Task: estimate the GAM result for Mg on the Ta site (MgTa) in trirutile-type Ta$_{2}$NiO$_{6}$ (1 in 8) (remark: doubtful: the moment doesn't fit the electron count, so bands are partly filled on this k-mesh).
Answer: total magnetization of the cell 5.324 Bohr magnetons and largest single-site spin moment (m$_{max}$) 1.587 Bohr magnetons

Task: estimate the GGA-PBEsol result for Cu on the Si site (CuSi) in SiN$_{2}$ in Pa$\bar{3}$ (1 in 8).
Answer: total magnetization of the cell 1 Bohr magnetons and largest single-site spin moment (m$_{max}$) 0.377 Bohr magnetons

Q: What does TM give for a neutral vacant Sb site (VSb) (site 1 of 3) in Al$_{6}$Ga$_{2}$As$_{5}$Sb$_{3}$ in Cm (48-atom cell) (remark: doubtful)?
A: The total magnetization of the cell is 1 Bohr magnetons.

Q: What does LDA give for C on the N site (CN) (site 3 of 4) in In$_{6}$N$_{4}$PAs in P3m1 (1 in 12) (remark: doubtful)?
A: The total magnetization of the cell is 0.000 Bohr magnetons and the largest single-site spin moment (m$_{max}$) is 0.000 Bohr magnetons.

Q: What does HSE give for a neutral Ba vacancy (site 1 of 2) in 6H-BaFeO3 in P63/mmc (30-atom cell) (remark: doubtful: the cells may be in different spin or electronic states, so their differences needn't come from the stated change)?
A: The total magnetization of the cell is 22 Bohr magnetons and the largest single-site spin moment (m$_{max}$) is 4.005 Bohr magnetons.

Task: estimate the BEEF-vdW result for O on the F site (OF) (site 2 of 3) in cryolite-type NiNa$_{3}$F$_{6}$ (1 in 24).
Answer: total magnetization of the cell 5.001 Bohr magnetons and largest single-site spin moment (m$_{max}$) 0.971 Bohr magnetons

Q: What does LDA give for a neutral vacant Mo site (VMo) (next to 3 S and 3 Se) in Mo$_{2}$WS$_{3}$Se$_{3}$ in P3m1 (36-atom cell) (remark: doubtful: the moment doesn't fit the electron count, so bands are partly filled on this k-mesh)?
A: The total magnetization of the cell is 0.738 Bohr magnetons and the largest single-site spin moment (m$_{max}$) is 0.113 Bohr magnetons.

Task: estimate the LDA result for neutral antisite S on the Sb sublattice (SSb) (site 3 of 3) in SbS in P$\bar{3}$m1 (36-atom cell) (remark: doubtful).
Answer: total magnetization of the cell 0.000 Bohr magnetons and largest single-site spin moment (m$_{max}$) 0.000 Bohr magnetons

Q: What does HSE give for Re on the Bi site (ReBi) in kawazulite (Bi$_{2}$Te$_{2}$Se) (1 in 14)?
A: The total magnetization of the cell is 2 Bohr magnetons.

Task: estimate the vdW-DF-cx result for Hf substituting for Lu (site 2 of 2) in Lu2SiO5 in P21/c (1 in 8).
Answer: total magnetization of the cell 0.999 Bohr magnetons

Task: estimate the r²SCAN+rVV10 result for vanadium on the Pt site in PtSSe in R$\bar{3}$m (1 in 8) (remark: doubtful: the moment doesn't fit the electron count, so bands are partly filled on this k-mesh).
Answer: total magnetization of the cell 1.504 Bohr magnetons and largest single-site spin moment (m$_{max}$) 1.572 Bohr magnetons

Q: What does optB88-vdW+U give for Cu on the Mg site (CuMg) in ordered Mg$_{0.25}$Zn$_{0.75}$O in Cmcm (1 in 4)?
A: The total magnetization of the cell is 1.001 Bohr magnetons and the largest single-site spin moment (m$_{max}$) is 0.803 Bohr magnetons.

Task: estimate the r²SCAN result for vanadium on the Cr site in hexagonal CrSi$_{2}$ (1 in 9).
Answer: total magnetization of the cell 0.938 Bohr magnetons and largest single-site spin moment (m$_{max}$) 0.283 Bohr magnetons

Task: estimate the LDA result for substitutional Zn on the B site (site 2 of 5) in Al₂B₅N₇ in R3m, No. 160 (5% Zn doping) (remark: doubtful).
Answer: total magnetization of the cell 0.083 Bohr magnetons and largest single-site spin moment (m$_{max}$) 0.022 Bohr magnetons

Task: estimate the GGA-PBEsol result for neutral antisite Bi on the Sr sublattice (BiSr) in BiAgCaSr in F$\bar{4}$3m (32-atom cell) (remark: doubtful: the moment doesn't fit the electron count, so bands are partly filled on this k-mesh).
Answer: total magnetization of the cell 0.601 Bohr magnetons and largest single-site spin moment (m$_{max}$) 0.097 Bohr magnetons

Task: estimate the TM result for Y on the Mg site (YMg) in monoclinic WMgO$_{4}$ (1 in 4).
Answer: total magnetization of the cell 1 Bohr magnetons and largest single-site spin moment (m$_{max}$) 0.521 Bohr magnetons